Calculated properties

Formula, Symmetry, Functional, Enthalpy of formation [eV atom⁻¹], observed
Pm1 S3 Tb1, #62, r2SCAN meta-GGA, -2.41, -
Bi3Te4, Cmmm, r2SCAN+rVV10, -0.18, -
Pt2 Rh3 V3, #47, r2SCAN meta-GGA, -0.51, -
La4SnAsTe2, P2/m, r2SCAN+rVV10, -1.66, -
Ge3 Rh6 Si1 Y1, #187, r2SCAN meta-GGA, -0.87, -
Sb1 Sn1 V6, #38, r2SCAN meta-GGA, -0.14, -
Fr2 Li1 S4 Ta1, #70, r2SCAN+rVV10, -1.46, -
Ag2 Au1 In1, #139, r2SCAN meta-GGA, -0.12, -
CdS, Pm-3n, r2SCAN+rVV10, -0.65, "CdS (greenockite, P63mc): formation enthalpy = -161.9 kJ/mol (298.15 K)"
Bi1 Sr1, #194, r2SCAN+rVV10, -1.01, -
indium monotelluride, #160, r2SCAN+rVV10, -0.44, InTe (I4/mcm): formation enthalpy = -17.2 kcal/mol (298 K)
Ce1 Co4 Eu1 Si4, #123, r2SCAN meta-GGA, -0.63, -